{"compound": "Ta3WMo2", "space_group": "P4/mmm", "method": "SCAN", "density of states N(E) averaged over approximately EF ± 0.2 eV [states/eV per atom]": 0.630}
{"compound": "Rh3Pt", "space_group": "Cmmm", "method": "HISS", "density of states N(E) averaged over approximately EF ± 0.2 eV [states/eV per atom]": 0.959, "average Fermi velocity [10⁵ m/s]": 5.375}